First-principles data

| formula | symmetry | functional | calculated E_g^SOC [eV] |
|---|---|---|---|
| MgPdPtCu | F-43m | DFT (r2SCAN) | 0.00 |